DFT results

[PBEsol+SOC] CsNiO2 [Cmcm, No. 63], spins alternating (010) planes: largest on-site spin moment = 0.603 μ_B, largest orbital moment magnitude on any atom = 0.065 μ_B
[WC] Fe3GaTl2 [P4/mmm, No. 123]: largest on-site spin moment = 2.561 μ_B
[DFT-HSE06] ScInGaNiO6 [R3]: largest on-site spin moment = 1.199 μ_B
[PBEsol+SOC] UPt2Si2 [I4/mmm, No. 139]: largest on-site spin moment = 1.692 μ_B, largest orbital moment magnitude on any atom = 2.162 μ_B [lab value: UPt2Si2 (P4/nmm): ordered moment 1.67 μB (for U)]